{"compound": "ordered Ga0.5Al0.5N", "space_group": "Pna2_1, no. 33", "system": "temperature: 300", "method": "r2SCAN meta-GGA", "maximum directional lattice thermal conductivity at 300 K from the Boltzmann transport equation with r2SCAN [W/mK]": 110.75, "lattice contribution to the thermal conductivity at 300 K (directional average, single isotope per element, r2SCAN + BTE) [W/mK]": 113.59, "four-phonon contribution to the total scattering rate of heat-carrying phonons at 300 K (BTE, r2SCAN) [%]": 1.9, "mean free path above which phonons carry half of the heat at 300 K (Boltzmann transport, r²SCAN) [nm]": 810.9, "r2SCAN-BTE κl ∥ a at 300 K [W/mK]": 107.87, "κL along b at 300 K (r2SCAN, phonon BTE) [W/mK]": 110.75}
{"compound": "BiRuTe", "space_group": "P2_1/c, no. 14", "method": "r2SCAN+rVV10", "maximum directional lattice thermal conductivity at 300 K from the Boltzmann transport equation with r2SCAN [W/mK]": 12.58}
{"compound": "CdSe3Zn2", "space_group": "Cc, no. 9", "method": "r2SCAN+rVV10", "maximum directional lattice thermal conductivity at 300 K from the Boltzmann transport equation with r2SCAN [W/mK]": 6.28}
{"compound": "Ga2O11Si4", "space_group": "P1, no. 1", "method": "r2SCAN+rVV10", "maximum directional lattice thermal conductivity at 300 K from the Boltzmann transport equation with r2SCAN [W/mK]": 10.00}